## amorphous Ga-Zn-O with Ga:Zn = 1:2, Zn atom (bonded to 4 O; 3.44 Å from the defect) at an O vacancy holding two H (charge 0; as two H on metals; the missing O was bonded to 4 Zn; nearest metals Zn at 1.6 Å, Zn at 1.8 Å, Zn at 2.3 Å, Zn at 2.6 Å and Zn at 3.4 Å)
r2SCAN results
remark: such values missed their lab check; a learned potential made the glass
⁶⁷Zn quadrupole coupling C_Q (eQV_zz/h): 27.4 MHz
asymmetry ηQ of the quadrupole coupling tensor: 0.41

## amorphous In-Ga-Zn oxide (In:Ga:Zn = 2:1:3), Zn atom (bonded to 4 O at 1.94 to 2.17 Å), defect-free, quenched sample 7
HSE06 on r²SCAN geometries results
remark: such values missed their lab check; a learned potential made the glass
⁶⁷Zn quadrupole coupling C_Q (eQV_zz/h): 31.2 MHz